When rhenium impurity atoms dissolved in ScAl3 (Pm-3m) (Δμi ≤ 0 and vacancy E_f ≥ 0 as the only bounds on the rich limits, no limits from other compounds) is calculated with RPBE on r2SCAN geometries (remark: the same calculation in r2SCAN missed its lab check), the equilibrium Ea for Al-vacancy-assisted diffusion from the ground-state site, Al-rich is 3.54 eV and the equilibrium activation energy for diffusion by the Al vacancy mechanism, relative to its most stable site (Sc-rich limit) is 2.96 eV.
We ran DD-r2SCAN on Mo on Al's site in wurtzite AlN (P63mc) (net spin 4 μB at charge -1 and 5 μB at charge -2) (remark: such values missed their lab check) and found that its full width at half maximum of the emission band at 0 K for hole capture at charge -2 is 0.47 eV.
We ran LAK ΔSCF on r2SCAN geometries on an In atom (with a share of the trapped electrons; neighbours O at 2.16, 2.22, 2.22 and 2.29 Å; nearest metal Zn at 3.01 Å; 1.89 Å from the defect) at an O vacancy (charge 0; the missing O was bonded to 3 In and 1 Zn; nearest metals In at 1.9 Å, Zn at 1.9 Å, In at 2.1 Å, In at 3.2 Å and Zn at 3.5 Å) in amorphous In-Ga-Zn oxide (In:Ga:Zn = 3:2:1) (remark: not checked against measurements; a learned potential made the glass; it may ionize in a larger cell) and found that its In 3d core-level binding energy shift relative to the In average in the defect-free film is -0.59 eV.
When a complex of a substitutional As impurity at the N site and a substitutional B impurity at the Ga site in alpha-GaN (charge 0, Cs symmetry, atom: the defect's B, with 3 N and 1 As as neighbours) is calculated with DFT (r2SCAN), the Einstein frequency along the stiffest axis (all other atoms fixed) is 759 1/cm, the second-highest vibrational wavenumber from the single-atom partial Hessian (all other atoms frozen) is 621 1/cm and the ν̃_E (softest axis, all other atoms fixed) is 605 1/cm.
When the reaction N-H* + SnCl4 → N-SnCl3* + HCl (first ligand exchange) on β-Si3N4(0001) with NH2 at 6.0 × 10¹⁴ cm⁻² and NH at 6.0 × 10¹⁴ cm⁻² (computational cell spanning 1.50 nm^2) is calculated with HSE06-D3(BJ)//r2SCAN+rVV10, the theoretical thin-slab band gap including surface states before the reaction is 4.14 eV, the slab HOMO energy vs. vacuum before reaction is -4.87 eV, the position of the initial slab's lowest empty electronic state relative to E_vac is -0.73 eV, the theoretical thin-slab Eg including surface states after reaction and desorption of any gaseous byproduct is 2.82 eV, the top of the slab's occupied states referenced to vacuum after the step once any gaseous product has left is -5.62 eV and the slab LUMO energy relative to vacuum after the reaction step (any gaseous product removed) is -2.81 eV.
When praseodymium-doped HfO2, monoclinic P21/c polymorph, 12.5% cation-site substitution, 3.12% of O sites vacant as compensation (fully relaxed, single Hf28Pr4O62 SQS) is calculated with DFT (r2SCAN) (remark: not checked against measurements; the polar phase is strongly distorted), the energy relative to the polar o-phase (Pca2_1) is -25.1 meV per formula unit.
When an O atom (bonded to 1 Ga and 3 Zn at 1.88 to 2.15 Å) in amorphous Ga-Zn oxide (Ga:Zn = 1:5) (defect-free, quenched sample 7) is calculated with HSE06 on r2SCAN geometries (remark: such values missed their lab check; a learned potential made the glass), the C_Q(¹⁷O) is -2.15 MHz.
When an O atom (bonded to 1 In and 3 Zn; 2.78 Å from the defect) at an O vacancy holding one H (charge +1; as H on metal; the missing O was bonded to 1 Ga and 3 Zn; nearest metals Zn at 2.0 Å, Zn at 2.2 Å, Ga at 2.3 Å, Zn at 2.7 Å and Zn at 3.3 Å) in non-crystalline In–Ga–Zn oxide with [In]:[Ga]:[Zn] = 2:1:2 is calculated with DFT (r2SCAN) (remark: not checked against measurements; a learned potential made the glass; without the cell's charged background, about 0.2 eV higher per unit of positive charge; with the core hole its sign may differ), the initial-state O 1s core-level shift (CLS) from the mean O binding energy in the defect-free film is 0.11 eV and the change in the atom's initial-state O 1s binding energy on introducing the defect is -0.07 eV.
We ran DFT (r2SCAN) on interstitial H near the interface of nitrided SiO2 on Si(110) (5.1 Å from interface 2 in a-SiO2, bonded to 1 O for q = +1 and to 1 Si for q = -1) (remark: one site in one model; shallow levels aren't counted; its depth differs with its charge) and found that its energetically favored charge state with EF at the VBM of silicon is 1 e and its stable charge state with the Fermi level at the conduction band minimum of Si is -1 e.
We ran LAK + Landauer transport on Mo segregated to the Σ3 (112)[1-10] coherent twin STGB in body-centred cubic W (dopant on W site, 8.13 dopant atoms/nm²) (remark: the same calculation in r2SCAN missed its lab check on pure metals' clean boundaries; the functionals differ widely on the added resistance; may not be converged) and found that its solute-induced increase in specific grain boundary resistance is 0.040 fΩ m², its ASR (area-specific resistance) is 1.15 fΩ m², its mean reflection coefficient for electrons is 45.6 % and its specific Landauer conductance (per unit area) is 0.3977 ×10¹⁵ S/m².
When Mg on C's site next to a vacancy of C in C (Fd-3m) (net spin 1 μB at charge +1 and 0 μB at charge 0) is calculated with hybrid DFT (HSE06) (remark: the spin is unsure; may be a broken-symmetry spin state; such barriers missed their lab check, and real ones can be far lower), the Marcus hole-capture barrier, q = 0 is 0.11 eV.
When a kink in the [1-10]-oriented step on the (110) surface of Rh (Fm-3m) (kinked (10 11 -2) surface without reconstruction, kink separation 10.7 Å, terraces of width 9.9 Å, 10-coordinate rhodium atom counting bonds up to 3.20 Å) is calculated with DFT-PBEsol, the displacement Δz from the ideal bulk site along the outward normal of the vicinal surface is 0.01 Å, the mean bond strain with respect to the bulk crystal is -0.5 % and the centre of gravity of the occupied d states referenced to the Fermi energy is -2.78 eV.
We ran r2SCAN on r2SCAN+rVV10 geometries on a C atom (in C5H14OSbSiTe; bonded to 2 H, O and C) of the adsorbed product of the step O-Sb(OEt)2* + Te(SiMe3)2 → O-Sb(OEt)(Te(SiMe3))* + SiMe3(OEt) (earlier: Sb(OEt)3 binds at O-H and loses OEt as EtOH) on α-cristobalite SiO2(101) slab with single (Q3) silanols at a coverage of 4.9 nm⁻² (areal coverage of 0.61 per square nanometer) (remark: the product may have lower forms; less sure, as electrons probably drifted into a level that the hole pulls down) and found that its Bader charge on core-ionised C, counting the hole's positive charge is -0.58 e and its adsorbate Bader electron gain in the core-hole state (overstates charge transfer) is 0.09.
We ran hybrid DFT (HSE06) on a complex of a substitutional Ga impurity at the In site and an In vacancy in cubic In2O3 (on In bonded to 6 O at 2.19 Å on average and In bonded to 6 O at 2.19 Å on average, magnetization 2 μB per cell at charge +1 and 1 μB per cell at charge 0) (remark: the same atoms are lower as another defect; such energies were too low in their lab check) and found that its classical (Franck-Condon) emission energy for radiative electron capture at charge +1 is 0.66 eV and its vertical photoionization energy for electron emission from charge state 0 is 2.58 eV.
When (Fe_MoV_Se) pair in suspended monolayer 2H-MoSe2 is calculated with hybrid DFT (HSE06) (remark: such values missed their lab check), the donor level (0/+1) above Ev is 0.25 eV, the donor level (0/+1) below Ec is 1.73 eV, the vacuum-referenced (+1/0) charge transition level is -5.48 eV, the acceptor level (−1/0) above Ev is 1.31 eV, the acceptor level (−1/0) below Ec is 0.66 eV and the vacuum-referenced (0/-1) charge transition level is -4.41 eV.
We ran rev-vdW-DF2 on atomic C adsorbed on Al/Ru-terminated RuAl(110) and found that its Bader net charge Q_ads is -0.84 e, its adsorption-induced work function change at a coverage of one adsorbate per 1.01 nm² is 0.18 eV and its highest harmonic vibrational frequency of the adsorbate is 619 1/cm.